Relaxed structures from a DFT study of interstitial K in ScAl7N8 (Cm)

They can include metastable forms and reference structures, such as a clean host or a free molecule. Learned potentials proposed many of the starting structures, and made any amorphous part.

A periodic cell (Al28KN32Sc4, charge +1), relaxed in r2SCAN:
65
Lattice="-5.0116 6.3218 5.4805 5.0116 6.3218 -5.4805 -5.0257 6.3218 -5.484" pbc="T T T"
Al -0.086 11.114 -8.157
N -0.606 9.481 -7.403
Al -2.5 9.481 -7.262
N -0.542 12.679 -7.259
Al -2.452 12.693 -7.249
N 1.96 6.411 -5.483
N 2.075 9.48 -5.464
N -2.912 6.257 -5.427
Al 0.076 6.402 -5.444
Al -4.984 9.481 -5.432
N -3.034 9.481 -5.424
Sc 0.01 9.48 -5.45
Sc -5.032 12.715 -5.431
N -2.913 12.704 -5.428
Sc -5.031 18.889 -5.43
N -0.593 7.83 -4.455
Al -2.466 7.872 -4.535
Al 2.567 7.935 -4.523
N -5.592 7.963 -4.518
N -5.592 10.998 -4.518
Al -2.465 11.089 -4.535
N -0.592 11.13 -4.455
Al -2.135 14.121 -4.501
N -5.899 14.255 -4.417
K -4.093 15.802 -4.422
N -5.9 17.35 -4.417
N -3.065 4.734 -2.762
Al -4.958 7.881 -2.773
Al -4.958 11.08 -2.773
N -3.065 14.228 -2.763
N -3.081 7.853 -2.749
Al 0.019 7.908 -2.684
N 1.95 7.923 -2.691
N -3.081 11.106 -2.748
Al 0.019 11.052 -2.684
Al -5.096 14.17 -2.677
Al 0.069 4.772 -2.601
N 1.937 4.776 -2.573
N -5.463 9.481 -2.065
Al -2.623 9.479 -1.966
N -0.623 6.341 -1.877
Al -7.346 9.481 -1.858
N -0.622 12.619 -1.877
Al -2.438 3.159 -1.799
N -0.532 3.159 -1.793
Al -2.5 6.302 -1.823
N -0.656 9.48 -1.788
Al -7.463 12.591 -1.768
N -5.553 12.604 -1.779
Al -2.499 12.658 -1.825
Al -4.936 6.237 0.036
N -3.052 6.228 0
N -7.186 9.48 0.004
Sc -5.096 9.48 -0.038
N -2.957 9.482 -0.013
Al -1.129 9.48 0.023
Al -2.444 4.703 0.958
Al -2.761 7.776 1.046
Al -7.147 11.16 0.979
Al -2.762 11.187 1.047
N -5.287 7.726 1.069
N -5.288 11.234 1.068
N -3.06 4.717 2.79
Al -4.942 7.867 2.88
N -3.074 7.864 2.907

A periodic cell (Al28KN32Sc4, charge -1), relaxed in r2SCAN with forces of up to 0.17 eV/Å left:
65
Lattice="-5.0116 6.3218 5.4805 5.0116 6.3218 -5.4805 -5.0257 6.3218 -5.484" pbc="T T T"
Sc -0.01 12.509 -10.783
Al -0.482 11.372 -8.143
N -0.731 9.544 -7.442
Al -2.624 9.491 -7.288
Al -2.709 12.746 -7.217
N -0.859 12.881 -7.089
Al 0.087 6.444 -5.547
N 1.935 6.461 -5.541
Sc -0.001 9.527 -5.547
N 2.08 9.482 -5.517
Al -4.958 9.436 -5.385
N -3.035 9.461 -5.406
Al 0.015 12.579 -5.437
N -3.057 12.676 -5.368
Al -2.45 7.847 -4.565
Al 2.54 7.936 -4.551
N -0.586 7.846 -4.527
N -5.632 7.943 -4.506
N -5.617 10.975 -4.535
Al -2.497 11.083 -4.538
N -0.619 11.121 -4.464
Al -2.275 14.143 -4.525
N -5.818 14.359 -4.445
K -4.051 16.215 -4.043
N -2.155 4.595 -2.826
Al -4.97 7.777 -2.779
N -3.072 7.848 -2.791
N 1.872 7.968 -2.756
Al -4.969 11.073 -2.796
Al -0.022 7.96 -2.732
Al 0.01 11.05 -2.695
N -3.095 11.098 -2.745
Al -5.108 14.237 -2.71
N -3.078 14.242 -2.744
Al -0.179 4.74 -2.633
N 1.805 4.793 -2.576
N -5.481 9.46 -2.117
Al -2.563 6.194 -1.957
Al -2.628 9.454 -1.987
N -0.575 6.439 -1.882
Al -7.373 9.461 -1.908
N -5.562 12.635 -1.862
Al -2.246 3.076 -1.785
N -0.684 9.511 -1.829
Al -7.465 12.581 -1.819
N -0.598 12.574 -1.833
Al -2.478 12.653 -1.834
N -0.366 3.01 -1.705
Sc -5.122 9.337 -0.112
N -2.992 9.373 -0.082
N -7.303 9.451 -0.051
N -3.07 6.225 -0.042
Sc -0.089 6.411 0.048
Al -1.122 9.53 -0.007
N -7.855 12.54 0.013
Al -6.967 11.115 0.836
Al -2.461 4.691 0.916
N -5.095 11.177 0.879
Al -2.683 7.776 0.984
N -1.131 11.041 1.013
Al -3.009 11.162 0.988
N -5.421 7.699 1.116
N -3.069 4.713 2.743
N -3.056 7.829 2.826
Al -4.918 7.783 2.878

A periodic cell (Al28KN32Sc4, charge -3), relaxed in r2SCAN with forces of up to 0.38 eV/Å left:
65
Lattice="-5.0116 6.3218 5.4805 5.0116 6.3218 -5.4805 -5.0257 6.3218 -5.484" pbc="T T T"
Al 0.083 11.035 -8.128
N -0.604 9.481 -7.464
Al -2.459 9.477 -7.371
Al -2.472 12.604 -7.259
N -0.584 12.571 -7.254
N -3.075 9.576 -5.621
N -2.87 6.313 -5.466
Sc -0.122 9.171 -5.461
N 2.042 9.369 -5.498
Al -4.874 15.841 -5.457
N -2.984 12.612 -5.445
N -2.958 15.778 -5.445
Sc -5.09 12.618 -5.293
Al -0.916 6.801 -4.926
N -5.676 10.756 -4.741
Al 1.941 7.705 -4.571
Al -2.381 11.011 -4.615
N -0.515 11.085 -4.562
Al -2.452 14.165 -4.557
N -5.58 14.446 -4.578
N -5.005 8.017 -4.444
Al -3.069 8.039 -4.365
N -5.377 17.282 -4.422
N -1.334 8.286 -3.886
Al -4.998 10.848 -3.068
N 1.969 4.762 -2.78
N -3.008 10.976 -2.82
Al 0.112 11.023 -2.811
Al -5.012 14.218 -2.776
Al 0.048 4.794 -2.715
Al 0.038 7.93 -2.711
N -5.664 12.514 -2.734
N -3.045 14.176 -2.742
N -3.051 4.707 -2.623
Al -5.079 7.867 -2.604
N 2.043 7.869 -2.626
N -3.268 7.837 -2.362
N -0.424 12.634 -2.1
Al -2.24 12.629 -1.971
N -0.528 3.098 -1.942
Al -2.328 9.389 -1.897
N -5.634 9.519 -1.913
Al -7.342 12.657 -1.943
Al -2.443 3.095 -1.8
Al -2.461 6.3 -1.752
N -0.56 6.328 -1.836
Al -7.496 9.484 -1.834
N -0.42 9.567 -1.732
K -4.353 11.779 -0.817
Al 0.073 3.095 -0.161
Al -4.923 6.254 0.016
N -2.933 9.551 0.011
N -2.275 12.623 -0.042
Sc -0.083 12.65 -0.043
N -2.979 6.274 0.091
Sc -5.055 9.507 0.063
Al -2.484 4.601 0.919
N -5.575 7.772 0.916
Al -2.41 7.947 0.914
Al -7.596 11.043 1.015
Al -2.223 11.025 0.969
N -5.748 11.214 1.099
Al -4.894 7.881 2.649
N -3.042 4.69 2.737
N -3.037 7.927 2.699

A periodic cell (Al28KN32Sc4, charge -2, atomic moments summing to 0.5 μB), relaxed in r2SCAN with forces of up to 0.34 eV/Å left:
65
Lattice="-5.0116 6.3218 5.4805 5.0116 6.3218 -5.4805 -5.0257 6.3218 -5.484" pbc="T T T"
Al 0.079 11.026 -8.121
N -0.612 9.453 -7.462
Al -2.471 9.481 -7.374
Al -2.477 12.617 -7.286
N -0.583 12.589 -7.269
N -3.06 9.584 -5.612
Sc -0.119 9.197 -5.465
N 2.034 9.372 -5.497
N -2.98 12.623 -5.468
Al -4.878 15.832 -5.456
N -2.963 15.774 -5.464
Sc -5.072 12.615 -5.344
Al -0.88 6.737 -4.884
N -5.676 10.79 -4.711
Al 1.957 7.692 -4.619
Al -2.39 11.03 -4.617
N -0.523 11.088 -4.569
Al -2.455 14.167 -4.563
N -5.582 14.418 -4.587
N -4.976 8.016 -4.45
Al -3.023 8.058 -4.373
N -5.356 17.274 -4.42
N -1.249 8.26 -3.947
Al -5.026 10.886 -3.03
N 1.972 4.763 -2.783
N -3.018 10.995 -2.816
Al 0.091 11.02 -2.815
Al -4.999 14.212 -2.803
Al 0.051 4.773 -2.706
N 1.962 7.872 -2.678
N -3.042 14.182 -2.748
N -3.057 4.708 -2.626
Al -5.034 7.872 -2.618
Al 0 7.941 -2.641
N -5.685 12.54 -2.579
N -3.217 7.863 -2.39
N -0.411 12.634 -2.096
Al -7.416 12.627 -1.97
Al -2.231 12.638 -1.977
N -0.526 3.101 -1.918
N -0.574 6.318 -1.851
Al -7.508 9.471 -1.858
N -5.643 9.5 -1.924
Al -2.44 3.099 -1.802
Al -2.473 6.299 -1.756
Al -2.368 9.433 -1.835
N -0.458 9.57 -1.723
K -4.307 11.737 -0.773
Al 0.078 3.112 -0.134
Al -4.935 6.261 0.015
N -2.946 9.552 0.033
N -2.241 12.615 -0.045
N -7.809 12.656 -0.015
Sc -0.071 12.651 -0.04
N -2.993 6.279 0.08
Sc -5.082 9.492 0.061
Al -2.495 4.608 0.907
N -5.584 7.769 0.925
Al -2.42 7.94 0.914
Al -7.599 11.036 1.006
Al -2.204 11.021 0.978
N -5.749 11.187 1.113
N -3.063 4.674 2.718
Al -4.9 7.889 2.655
N -3.045 7.929 2.699

A periodic cell (Al28KN32Sc4, atomic moments summing to 0.5 μB), relaxed in r2SCAN with forces of up to 0.25 eV/Å left:
65
Lattice="-5.0116 6.3218 5.4805 5.0116 6.3218 -5.4805 -5.0257 6.3218 -5.484" pbc="T T T"
Sc -0.003 12.514 -10.804
Al -0.972 11.218 -8.225
N -0.765 9.509 -7.438
Al -2.67 9.416 -7.244
Al -2.676 12.805 -7.192
N -0.773 12.761 -7.166
N 1.917 6.47 -5.551
Al 0.072 6.444 -5.538
Sc 0.002 9.508 -5.547
N 2.084 9.49 -5.517
Al 0.021 12.57 -5.459
Al -4.963 9.444 -5.381
N -3.044 9.456 -5.383
Sc -5.054 12.729 -5.391
N -3.001 12.691 -5.367
Al 2.547 7.938 -4.56
Al -2.454 7.837 -4.546
N -0.587 7.843 -4.512
N -5.629 7.946 -4.522
N -5.614 10.977 -4.529
Al -2.474 11.082 -4.533
N -0.599 11.112 -4.482
Al -2.279 14.175 -4.503
N -5.81 14.351 -4.451
K -4.088 16.298 -3.957
N -2.223 4.683 -2.765
Al -4.981 7.758 -2.794
N -3.079 7.808 -2.769
Al -4.972 11.056 -2.787
N -3.099 11.099 -2.751
Al 0.017 7.976 -2.739
N 1.906 7.985 -2.749
Al 0.007 11.054 -2.705
Al -5.101 14.227 -2.713
N -3.076 14.27 -2.736
Al -0.141 4.76 -2.625
N 1.97 4.801 -2.593
N -5.483 9.435 -2.105
Al -2.647 9.448 -2.001
Al -2.4 6.285 -1.866
N -0.471 6.446 -1.852
Al -7.377 9.489 -1.888
N -0.694 9.5 -1.865
N -5.558 12.625 -1.859
N -0.609 12.582 -1.851
Al -2.24 3.112 -1.778
Al -7.462 12.573 -1.816
Al -2.485 12.662 -1.842
N -0.336 3.049 -1.736
Sc -5.133 9.346 -0.098
N -3.001 9.359 -0.096
Al -1.109 9.489 -0.054
N -3.058 6.23 -0.045
N -7.327 9.482 -0.018
N -7.847 12.549 0.015
Al -2.46 4.695 0.922
N -1.154 11.021 0.904
Al -6.985 11.138 0.877
Al -3.028 11.147 0.904
N -5.093 11.18 0.93
Al -2.68 7.776 0.987
N -5.424 7.697 1.087
N -3.072 4.717 2.745
N -3.071 7.808 2.821
Al -4.93 7.78 2.852

A periodic cell (Al28KN32Sc4, charge +1), relaxed in r2SCAN with forces of up to 0.22 eV/Å left:
65
Lattice="-5.0116 6.3218 5.4805 5.0116 6.3218 -5.4805 -5.0257 6.3218 -5.484" pbc="T T T"
Al 0.094 11.118 -8.277
N -0.349 9.497 -7.527
Al 2.378 9.477 -7.469
Al -2.19 9.437 -7.408
Al -2.391 12.631 -7.287
N -0.486 12.661 -7.317
K -4.071 10.445 -5.963
Sc -4.973 6.41 -5.484
N -2.882 6.377 -5.469
N -2.174 9.452 -5.456
Sc -0.061 9.454 -5.471
N 2.092 9.467 -5.49
Al -4.962 15.836 -5.462
N -3.016 15.801 -5.458
N -2.885 12.594 -5.447
Sc -5.083 12.694 -5.41
Al -2.42 14.2 -4.568
Al 2.343 7.772 -4.46
Al -2.236 7.86 -4.512
N -5.763 7.973 -4.463
Al -2.115 11.132 -4.454
N -5.615 14.371 -4.5
N -5.559 17.349 -4.539
N -0.335 7.701 -4.427
N -5.859 11.022 -4.444
N -0.259 11.239 -4.434
N -3.047 4.799 -2.784
Al -0.023 4.752 -2.813
Al -4.964 7.94 -2.776
N -3.033 7.924 -2.774
Al -4.994 11.038 -2.775
N -3.036 11.038 -2.793
Al -4.914 14.203 -2.785
N -3.058 14.165 -2.793
N 1.989 4.704 -2.729
Al 0.086 7.858 -2.649
N 1.963 7.87 -2.629
Al 0.102 11.101 -2.624
N -5.601 9.485 -1.959
N -0.726 3.146 -1.878
Al -2.475 6.344 -1.857
N -0.586 6.283 -1.886
Al -2.415 9.481 -1.852
Al -2.484 12.626 -1.854
N -5.506 12.651 -1.856
N -0.608 12.665 -1.912
Al -7.479 9.481 -1.817
N -0.501 9.479 -1.823
Al -7.415 12.676 -1.801
Al -4.908 6.398 -0.009
N -3.003 6.41 -0.017
Sc -4.98 9.484 -0.036
N -2.917 9.501 -0.028
Al -4.934 12.587 -0.02
N -3.028 12.574 -0.023
Al -1.088 3.128 0.05
Al -2.461 7.966 0.936
Al -2.412 11.041 0.915
Al -7.461 11.094 0.9
N -5.593 11.137 0.934
Al -2.722 4.857 1.031
N -5.558 7.834 0.977
Al -4.994 7.911 2.754
N -3.036 7.931 2.777
N -3.051 4.775 2.879

A periodic cell (Al28KN32Sc4, charge -1), relaxed in r2SCAN with forces of up to 0.19 eV/Å left:
65
Lattice="-5.0116 6.3218 5.4805 5.0116 6.3218 -5.4805 -5.0257 6.3218 -5.484" pbc="T T T"
N -1.195 13.946 -9.667
Al 0.062 11.079 -8.269
N -0.394 9.458 -7.538
Al -2.224 9.435 -7.429
Al 2.444 9.47 -7.397
Al -2.412 12.641 -7.271
Al -2.516 15.788 -7.258
N -0.506 12.586 -7.233
K -4.131 10.505 -6.081
N -2.92 6.352 -5.479
Sc -0.081 9.435 -5.473
N 2.147 9.437 -5.484
N -2.182 9.5 -5.494
Al -4.982 15.819 -5.453
N -2.927 12.592 -5.413
N -3.043 15.8 -5.418
Al -3.002 8.07 -4.677
Al -2.164 11.114 -4.464
Al -2.442 14.192 -4.542
N -5.627 14.331 -4.51
N -5.567 17.316 -4.539
N 0.004 7.718 -4.44
Al 1.998 7.7 -4.401
N -5.812 10.927 -4.417
N -0.312 11.206 -4.407
Al -0.071 4.753 -2.857
N 1.976 4.724 -2.765
N -3.085 4.772 -2.762
Al -5.002 11.001 -2.757
N -3.065 11.007 -2.795
Al -4.93 14.182 -2.787
N -3.076 14.16 -2.765
Al -5.085 7.868 -2.726
N -3.122 7.906 -2.747
Al 0.004 7.866 -2.622
Al 0.072 11.085 -2.618
N 1.844 7.874 -2.447
N -0.719 3.145 -2
Al -2.526 6.325 -1.87
N -0.651 6.27 -1.903
N -5.64 9.46 -1.923
N -5.55 12.63 -1.879
Al -2.511 12.597 -1.86
N -0.636 12.655 -1.914
Al -2.47 9.459 -1.844
N -0.572 9.484 -1.8
Al -7.454 12.652 -1.801
N -3.103 12.464 -0.101
Al -4.995 12.577 -0.051
Sc -0.049 0.165 0.04
Al -4.908 6.345 0.038
N -2.996 6.351 0.004
Sc -5.009 9.473 0.001
N -2.946 9.459 -0.014
Sc -0.108 6.318 0.077
Al -0.923 2.823 0.304
Al -2.475 7.927 0.937
Al -2.42 11.038 0.893
Al -7.516 11.107 0.917
N -5.655 11.149 0.909
Al -2.646 4.754 1.006
N -5.572 7.798 0.977
Al -4.999 7.906 2.768
N -3.047 7.908 2.764
N -3.076 4.745 2.864

A periodic cell (Al28KN32Sc4, charge +1), relaxed in r2SCAN:
65
Lattice="-5.0116 6.3218 5.4805 5.0116 6.3218 -5.4805 -5.0257 6.3218 -5.484" pbc="T T T"
Al -0.027 11.06 -8.304
Al -2.638 12.654 -7.473
N -0.581 9.525 -7.376
N -0.729 12.665 -7.366
Al -2.472 9.466 -7.346
N 2.009 6.332 -5.463
Al -4.908 9.412 -5.495
N -3.004 9.4 -5.508
N 2.141 9.537 -5.451
N -2.924 12.668 -5.496
Al -4.937 15.867 -5.505
N -3.03 15.88 -5.51
Sc -0.059 9.439 -5.409
Al -1.087 12.683 -5.439
Al -2.46 7.845 -4.553
Al 2.607 7.93 -4.571
N -5.596 17.319 -4.554
N -0.589 7.761 -4.506
N -5.558 7.977 -4.506
Al -2.713 10.953 -4.46
N -0.825 11.112 -4.454
Al -2.669 14.359 -4.465
N -5.271 10.895 -4.445
N -5.352 14.429 -4.435
Al 0.11 4.693 -2.8
N 1.981 4.689 -2.79
Al 0.112 7.933 -2.793
N 1.968 7.967 -2.795
Al 0.031 11.094 -2.781
N -3.019 4.782 -2.735
Al -4.991 7.899 -2.73
N -3.036 7.884 -2.713
Al -4.923 14.27 -2.66
Al -4.912 11.033 -2.635
N -3.053 11.034 -2.612
N -3.047 14.263 -2.634
N -0.333 6.317 -2.052
N -0.574 12.648 -1.963
Al -2.176 6.377 -1.937
Al -7.496 9.509 -1.861
N -5.62 9.469 -1.92
N -0.475 9.481 -1.857
Al -7.426 12.65 -1.861
N -0.466 3.149 -1.84
Al -2.369 3.177 -1.81
Al -2.385 9.458 -1.808
Al -2.454 12.648 -1.822
N -5.514 12.653 -1.83
K -4.055 5.354 -0.495
N -2.165 6.354 0.016
Sc -0.052 6.357 0.003
Sc -4.96 9.397 -0.002
N -2.871 9.432 0.002
N -7.928 12.631 -0.039
Al -4.95 12.615 0.015
Sc -9.99 12.651 -0.039
Al -2.439 11.037 0.892
Al -7.426 11.093 0.909
N -5.547 11.103 0.938
Al -2.103 4.682 1.022
N -5.749 7.836 1.017
Al -2.228 7.948 0.958
N -3.024 4.772 2.684
Al -4.947 7.87 2.701
N -3.017 7.887 2.7

A periodic cell (Al28KN32Sc4, charge -1), relaxed in r2SCAN with forces of up to 0.18 eV/Å left:
65
Lattice="-5.0116 6.3218 5.4805 5.0116 6.3218 -5.4805 -5.0257 6.3218 -5.484" pbc="T T T"
N -1.078 13.927 -9.515
Al 0.056 11.104 -8.311
N -0.429 9.488 -7.584
Al -2.253 9.461 -7.459
Al -2.405 12.653 -7.3
N -0.493 12.555 -7.203
K -4.271 10.426 -6.256
N -2.915 6.401 -5.502
Sc -5.007 6.599 -5.486
N 2.177 9.408 -5.478
N -2.255 9.511 -5.529
Sc -0.072 9.499 -5.54
N -2.969 12.575 -5.454
Al -4.968 15.848 -5.469
N -3.021 15.799 -5.432
Al -2.348 7.927 -4.574
Al -2.432 14.165 -4.559
N -5.611 14.345 -4.555
N -5.55 17.37 -4.594
N -0.364 7.778 -4.456
Al -2.224 11.101 -4.496
Al 2.144 7.721 -4.382
N -5.775 10.9 -4.383
N -0.343 11.169 -4.413
Al -0.023 4.887 -3.015
N -3.095 4.796 -2.781
N 1.998 4.784 -2.823
N -3.076 7.917 -2.763
N -3.061 11.034 -2.774
Al -4.923 14.225 -2.83
N -3.07 14.18 -2.78
Al -4.986 11.011 -2.713
Al -5.01 7.851 -2.6
Al -0.028 7.909 -2.63
Al 0.066 11.087 -2.629
N -0.706 3.264 -2.529
N 1.808 7.9 -2.52
Al -2.449 3.165 -1.996
Al -2.507 6.315 -1.869
N -0.636 6.297 -1.926
N -5.605 9.464 -1.85
Al -2.491 12.637 -1.868
N -0.628 12.65 -1.935
N -5.548 12.682 -1.929
Al -7.504 9.475 -1.784
Al -2.478 9.489 -1.826
N -0.578 9.504 -1.797
Al -7.454 12.681 -1.834
N -3.111 12.58 -0.077
Al -4.993 12.673 -0.127
Al -4.888 6.294 0.038
N -2.966 6.334 0.004
N -2.972 9.492 -0.008
Sc -0.1 6.294 0.071
Sc -5.056 9.477 0.132
Al -0.901 2.777 0.432
N -5.662 11.285 0.777
N -5.58 7.699 0.933
Al -2.464 7.946 0.918
Al -7.508 11.125 0.895
Al -2.395 11.084 0.857
Al -2.602 4.751 1.016
Al -5.01 7.916 2.736
N -3.049 7.924 2.732
N -3.067 4.752 2.856

A periodic cell (Al28KN32Sc4, charge -2, atomic moments summing to 0.4 μB), relaxed in r2SCAN with forces of up to 0.16 eV/Å left:
65
Lattice="-5.0116 6.3218 5.4805 5.0116 6.3218 -5.4805 -5.0257 6.3218 -5.484" pbc="T T T"
Al 0.041 11.06 -8.193
Al -2.516 9.553 -7.454
N -0.685 9.555 -7.433
Al -2.455 12.649 -7.365
N -0.561 12.647 -7.322
Al -2.493 15.758 -7.345
N -3.108 9.457 -5.698
N -2.834 6.343 -5.479
Al -0.822 6.433 -5.514
N 2.786 6.408 -5.505
Sc 0.053 9.257 -5.538
N 2.174 9.463 -5.52
Sc -4.97 12.646 -5.487
N -2.901 12.624 -5.512
Al -0.015 12.63 -5.464
Al -4.983 15.818 -5.523
N -3.071 15.797 -5.523
Al -2.474 10.908 -4.728
N -5.616 10.991 -4.604
N -0.572 11.086 -4.551
N -5.611 14.342 -4.624
Al -2.521 14.26 -4.575
Al -2.735 8.002 -4.477
Al 2.763 7.98 -4.512
N -5.447 17.259 -4.485
N -5.373 8.099 -4.444
N -0.904 7.944 -4.346
N -3.263 10.55 -3.105
Al 0.235 10.957 -2.857
Al 0.013 4.792 -2.798
N 1.927 4.816 -2.848
Al -0.012 7.885 -2.761
N 1.931 7.877 -2.779
Al -5.037 11.006 -2.792
Al -5.205 14.303 -2.814
N -3.287 14.351 -2.751
N -3.09 4.726 -2.689
Al -4.951 7.935 -2.661
N -3.112 7.809 -2.619
K -1.929 12.408 -2.625
N -5.859 12.643 -2.105
Al -7.791 12.648 -2.011
Al -2.448 3.152 -1.869
N -0.532 3.15 -1.908
N -0.602 6.314 -1.923
Al -2.454 9.431 -1.918
N -5.67 9.455 -1.894
N -0.514 9.518 -1.86
Al -2.49 6.28 -1.824
Al -3.703 13.166 -1.011
Al 0.038 3.211 -0.057
N -2.887 9.554 -0.084
N -3.067 6.323 0.002
Sc -4.976 9.622 -0.015
Sc -0.057 12.676 -0.046
Al -2.439 7.959 0.798
Al -2.426 4.721 0.858
Al -2.319 11.097 0.855
N -5.636 7.844 0.972
Al -7.616 11.043 0.962
N -5.759 11.171 1.011
N -2.974 8.065 2.55
N -2.957 4.573 2.616
Al -4.811 7.976 2.646
N -4.711 6.316 3.447

A periodic cell (Al28KN32Sc4, charge +1), relaxed in r2SCAN with forces of up to 0.13 eV/Å left:
65
Lattice="-5.0116 6.3218 5.4805 5.0116 6.3218 -5.4805 -5.0257 6.3218 -5.484" pbc="T T T"
Al -1.127 11.097 -8.188
N -0.803 9.457 -7.416
N -0.675 12.655 -7.289
Al -2.725 9.366 -7.216
Al -2.644 12.804 -7.211
N 1.934 6.468 -5.553
Al 0.082 6.447 -5.528
Sc 0.009 9.486 -5.54
N 2.095 9.489 -5.511
Al 0.037 12.555 -5.5
Al -4.972 9.449 -5.379
N -3.059 9.449 -5.368
Sc -5.02 12.735 -5.376
N -2.955 12.69 -5.397
Al 2.562 7.94 -4.557
Al -2.464 7.839 -4.532
N -0.594 7.833 -4.496
N -5.604 7.926 -4.52
N -5.613 10.982 -4.528
Al -2.466 11.076 -4.54
N -0.591 11.107 -4.508
Al -2.282 14.183 -4.513
N -5.793 14.364 -4.451
K -4.084 16.321 -3.878
Al -4.991 7.816 -2.778
N -3.095 7.798 -2.754
Al -4.98 11.055 -2.785
N -3.106 11.093 -2.761
N -2.25 4.716 -2.743
Al 0.034 7.978 -2.73
N 1.93 7.982 -2.746
Al 0.005 11.049 -2.735
Al -5.11 14.207 -2.708
N -3.083 14.274 -2.744
Al -0.14 4.771 -2.618
N 1.961 4.779 -2.594
N -5.505 9.446 -2.08
Al -2.636 9.451 -1.997
Al -7.398 9.501 -1.869
N -0.688 9.508 -1.864
N -0.64 12.59 -1.907
Al -2.514 12.663 -1.864
Al -2.239 3.119 -1.772
N -0.335 3.05 -1.75
Al -2.361 6.313 -1.826
N -0.447 6.452 -1.834
Al -7.475 12.565 -1.805
N -5.57 12.614 -1.839
Sc -5.128 9.375 -0.083
N -2.972 9.402 -0.079
N -3.047 6.243 -0.037
N -7.346 9.501 0.003
Al -1.072 9.512 -0.044
N -7.904 12.548 0.04
Sc -0.025 12.55 0.024
Al -2.459 4.703 0.928
N -1.076 11.068 0.944
Al -6.99 11.152 0.889
N -5.097 11.195 0.947
Al -3.011 11.156 0.895
N -5.425 7.692 1.033
Al -2.662 7.786 0.987
N -3.08 4.717 2.751
Al -4.943 7.785 2.804
N -3.086 7.788 2.814

A periodic cell (Al56KN64Sc8, charge +1), relaxed in r2SCAN:
129
Lattice="-10.0372 -6.3218 -0.0035 10.0372 -6.3218 0.0035 0.0141 -6.3218 10.9645" pbc="T T T"
Al 0.026 -9.483 0.013
N 2.006 -9.483 0.005
N -7.939 -6.345 -0.003
Sc -0.005 -6.287 0.017
N 2.098 -6.298 0.001
Sc -0.005 -0.035 0.017
Al 2.556 -11.077 0.936
Al -2.48 -11.028 0.925
Al -2.48 -7.937 0.925
Al 2.556 -7.888 0.936
Al -7.197 -7.797 0.924
Al 2.84 -4.846 0.927
N -0.573 -10.984 0.973
N -0.573 -7.982 0.973
N 4.462 -7.814 0.977
Al 7.367 -7.772 1.025
N -5.384 -7.736 1.017
Al -2.67 -4.871 1.021
N 4.654 -4.908 1.02
N -5.575 -4.83 0.973
N -0.829 -4.71 1.036
N -0.829 -1.611 1.036
K 0.934 -3.161 1.092
N 1.947 -11.052 2.745
Al 0.038 -11.034 2.736
N -8.104 -7.9 2.701
Al 0.038 -7.932 2.736
N 1.947 -7.914 2.745
N 1.933 -4.744 2.705
Al -0.06 -14.163 2.802
Al -4.916 -11.089 2.773
N -3.026 -11.072 2.771
Al 4.992 -11.087 2.775
Al -4.916 -7.876 2.773
N -3.025 -7.893 2.771
Al 4.992 -7.878 2.775
N 6.89 -7.868 2.82
N -3.147 -4.776 2.817
Al -0.06 -4.802 2.802
N -0.596 -9.483 3.545
N -5.663 -6.339 3.546
N 4.374 -6.304 3.549
N -0.642 -3.161 3.517
Al 2.499 -12.646 3.642
Al -7.436 -9.483 3.648
N -5.521 -9.483 3.642
Al -2.471 -9.483 3.648
Al 2.499 -6.32 3.642
Al -2.443 -12.622 3.685
N -0.53 -12.605 3.695
Al 2.565 -9.483 3.66
N 4.472 -9.483 3.665
Al 7.493 -9.483 3.651
N -0.53 -6.36 3.695
Al -2.443 -6.343 3.685
N -2.943 -12.641 5.485
Al 0.047 -12.625 5.538
N 1.983 -12.636 5.496
N -7.979 -9.483 5.455
Al -4.983 -9.483 5.497
N -3.022 -9.482 5.495
Sc 0.005 -9.483 5.488
N 2.068 -9.483 5.481
Al 5.055 -9.483 5.508
N 7.018 -9.483 5.501
Sc 10.031 -9.483 5.475
Sc -5.019 -6.328 5.467
N -2.944 -6.324 5.485
Al 0.047 -6.34 5.537
N 1.984 -6.33 5.496
Sc 5.018 -6.316 5.47
Al -2.44 -14.206 6.414
Al 2.544 -14.237 6.411
Al -7.493 -11.051 6.407
Al -2.456 -11.084 6.407
Al 7.597 -11.081 6.418
N -5.616 -10.966 6.442
Al 2.563 -11.044 6.426
N 4.444 -10.982 6.442
N -5.616 -8 6.441
N 4.445 -7.983 6.442
Al -2.456 -7.881 6.407
Al 2.563 -7.921 6.426
N -0.558 -14.127 6.465
N -0.576 -11.144 6.498
N -0.576 -7.821 6.498
N -0.558 -4.838 6.464
Al -4.913 -14.227 8.175
N -3.02 -14.223 8.212
Al 0.044 -14.202 8.232
N 1.953 -14.201 8.23
Al -9.994 -11.085 8.228
N -8.084 -11.086 8.226
Al -5.021 -11.064 8.193
N -3.117 -11.081 8.194
Al 5.123 -11.061 8.179
N 7.017 -11.066 8.216
N 1.958 -11.046 8.249
Al -5.022 -7.902 8.193
N -3.117 -7.885 8.194
N 1.958 -7.919 8.249
Al 0.048 -11.061 8.256
Al 0.048 -7.904 8.255
N 4.567 -9.483 8.898
N -0.595 -12.631 9.045
N -5.632 -9.483 8.998
Al -2.585 -9.483 8.962
N -0.595 -6.335 9.045
Al -2.425 -15.805 9.129
N -0.496 -15.805 9.131
Al 2.508 -15.805 9.104
Al -7.446 -12.661 9.122
N -5.532 -12.655 9.115
Al -2.478 -12.646 9.099
Al 2.591 -12.626 9.126
N 4.505 -12.632 9.118
Al 7.559 -12.643 9.102
N -0.645 -9.483 9.149
Al 2.701 -9.482 9.083
N -2.909 -15.805 10.943
Sc 4.985 -15.805 10.938
N -3.034 -12.672 10.928
Al 5.102 -12.66 10.941
Al -4.935 -12.628 10.937
N 7.003 -12.615 10.931
N -2.937 -9.483 10.936
N 2.818 -9.482 10.931
Sc 4.982 -9.483 10.918
Al -1.081 -9.483 10.953
